First-principles data

Task: estimate the r²SCAN-D4//ωB97X-D3(BJ) result for the product-side complex in the gas-phase protolytic ligand exchange Ta(CH₃O)₄(OH) + H₂O → Ta(CH₃O)₃(OH)₂ + CH₃OH (in the singlet electronic state) (remark: not checked against measurements).
Answer: enthalpy at 298 K relative to the separated reactants -44.7 kJ/mol

Task: estimate the RPBE//rev-vdW-DF2 result for CH₂CHNCCH₂* → CH₂CNCCH₂* + H* on Co/Si-terminated CoSi₂(110).
Answer: energy of the transition state relative to the gas-phase reactant -0.71 eV

Task: estimate the PBEsol ΔSCF on r²SCAN+rVV10 geometries result for a surface Hf atom (bonded to 4 O and 2 F, and to C of the adsorbate; 1.1 Å below the adsorbate-free surface's top heavy atom) beside intact adsorbed SiMe3(NHSiMe3) on fluorinated (001)-oriented m-HfO₂ slab with 7.6 bridge-bonded F atoms per nm² (surface concentration Γ = 0.95 nm⁻²) (remark: its lab check passed, but had no case like this; one of several forms of this termination; the surface is metastable, as it has a lower form; less sure, as electrons probably drifted into a level that the hole pulls down; less sure for a transition metal in a compound).
Answer: core-level Hf 4f7/2 binding-energy shift (relative to the substrate's own line) 0.11 eV

Q: What does r²SCAN give for the Al_{In}-N_{O} complex in bixbyite indium(III) oxide (space group Ia3̄, no. 206) (charge 0, C1 symmetry, local vibrational mode: the 3rd highest of 3, in a phonon gap)?
A: The share of the mode's kinetic energy (on the defect's Al) is 0.25, the share of the mode's kinetic energy (on an O 2.01 Å from the defect's Al) is 0.16, the share of the mode's kinetic energy (on the defect's N) is 0.03, the share of the mode's kinetic energy (on an O 1.95 Å from the defect's Al) is 0.03, the share of the mode's kinetic energy (on an O 1.97 Å from the defect's Al) is 0.02 and the share of the mode's kinetic energy (on an In 2.16 Å from the defect's N) is 0.02.

Task: estimate the r²SCAN result for near-interface N_O in an a-HfO₂/a-In₃GaZn₂O₈ stack (site with 1 Ga, 1 Hf and 1 Zn neighbors in amorphous In₃GaZn₂O₈, 0.5 Å away from interface 1) (remark: one site in one model; shallow levels aren't counted; includes a wider rearrangement of the stack; a more oxidized form may be more stable).
Answer: stable charge with the Fermi level at the VBM of amorphous In3GaZn2O8 5 e and stable charge with the Fermi level at the CBM of amorphous In3GaZn2O8 -1 e

Task: estimate the HSE06 on r²SCAN geometries result for the recoil ejection of SiCl2 from the surface of a-SiO₂ with free OH (reconstructed) + 4.1 HCl nm⁻² (COM kick to SiCl₂ along the outward normal, 2 Si-O bonds to slab, group's Si at depth 1.29 Å from topmost atom, A_cell = 1.45 nm², T = 0 K) (remark: not checked against measurements; a learned potential made the glass).
Answer: frozen-atom removal energy (to take neutral SiCl2 far away with every atom frozen) 10.02 eV

Q: What does ωB97X-D3(BJ) give for the gas-phase ligand exchange AlH(CH3)2 + SiCl(CH3)3 → AlH(CH3)Cl + Si(CH3)4?
A: The activation entropy at 298 K and 1 bar (from separated reactants, singlet path) is -188.6 J/(mol K) and the zero-point contribution to the activation enthalpy (from separated reactants, singlet path) is 9.4 kJ/mol.

Task: estimate the HSE result for Pt migration by the interstitial mechanism in zinc-blende ZnS (space group F-43m) (path: the lowest for long-range travel, charge 0) (remark: not checked against measurements).
Answer: lowest principal value of the saddle's elastic dipole less the ground state's orientation average (positive if it expands the crystal) -6.1 eV, middle principal value of the saddle's elastic dipole less the ground state's orientation average (positive if it expands the crystal) -2.6 eV and highest principal value of the saddle's elastic dipole less the ground state's orientation average (positive if it expands the crystal) 2.9 eV